Simulation summary

(111) surface of germanium with one Br atop every top-layer Ge atom, etch step Cl2(g) → Cl (on a further Br) + Cl (on a further Ge), with the surface's Ge-Br parted, which frees BrCl (the first reaction of Cl2 near the Ge-Ge back bond of (*Ge)3GeBr), A = 1.25 nm² per surface cell; rev-vdW-DF2//r²SCAN+rVV10 (remark: not checked against measurements); pre-reaction adsorption energy, negative for a bound state -0.16 eV; ΔE from the separated reactants to the product -0.48 eV
amorphous SiO<sub>2</sub> surface with an OH density of 4.1 nm⁻², etch step (*O)Si(OH)3 + H2O(g) → *OH + Si(OH)4(g) (H2O breaking the last Si-O back bond, with a neighbouring group of the surface as the proton's relay; once the site has reacted with 1 H2O), starting geometry around one Si atom: Si-O bonds of 1.61, 1.62, 1.63 and 1.64 Å, in a cell of 1.45 nm²; rev-vdW-DF2//r²SCAN+rVV10 (remark: not checked against measurements; one patch of a glass that a learned potential made; one site of one small amorphous model; the surface is metastable, as it has a lower form); pre-reaction adsorption energy, negative for a bound state -0.74 eV
clean Si(100) with a buckled-dimer p(2×2) reconstruction, reaction ZrCp(NMe2)3 → Zr(C5H5)(NMe2)2* + NMe2* (dissociative adsorption), lateral cell size 1.18 nm²; rev-vdW-DF2//r²SCAN+rVV10 (remark: not checked against measurements); adsorption energy prior to reaction (negative values indicate binding) -3.31 eV; ΔE<sub>rxn</sub> (separated reactants → product) -3.63 eV; ΔE<sub>rxn</sub> relative to the separated reactants, best site found -4.66 eV